compound  system  functional  remark  result
α-cristobalite SiO2(101) with 4.9 single silanols per nm²  C atom (in C8H23HfN4; bonded to 3 H and C; one of 2 alike) of the adsorbed product of the step O-Hf(NEtMe)3* + Me2NNH2 → O-Hf(NEtMe)2(NHNMe2)* + HNEtMe (earlier: Hf(NEtMe)4 binds at O-H and loses NEtMe as HNEtMe), coverage 0.61 per nm²  HSE06 ΔSCF on r2SCAN+rVV10 geometries  not checked against measurements; the product may have lower forms  core-level C 1s binding-energy shift (relative to C bonded to 3 H and C in gaseous Hf(NEtMe)4) -0.44 eV
reaction NiCp2* → Ni(Cp)* + (Cp)* on Ni/Si-terminated NiSi(111) precovered with 1.9 (Cp) per nm²  1.54 nm² cell  rev-vdW-DF2  this method missed its lab check on clean surfaces' barriers; any barrier to entering the layer is left out; DFT didn't follow the whole path  energy of the transition state relative to the gas-phase reactant -0.15 eV
the reaction Cu(cyclo[CH2CH2CHCHCH2CHCHCH])* → Cu* + cyclo[CH2CH2CHCHCH2CHCHCH]* on Cu(111)  -  harmonic transition-state theory on RPBE//rev-vdW-DF2  DFT didn't follow the whole path  log10 of the forward rate constant in s⁻¹ (200 °C) -2.5; log10 of the forward rate constant in s⁻¹ (300 °C) 0.0; log10 of the forward rate constant in s⁻¹ (400 °C) 1.8; log10 of the backward rate constant in s⁻¹ (300 °C, per site at unit coverages) 5.3
free-standing (112) slab of tetragonal (P42/nmc) ZrO2 with 8 cation layers  indexed on a 3.6 × 3.6 × 5.2 Å cell, at +3% biaxial strain, bare  one-shot HSE06 on r2SCAN+rVV10 orbitals and geometries  not checked against measurements  energy of the equally strained crystal that it was cut from relative to the bulk monoclinic (P21/c) phase without strain 144.6 meV per cation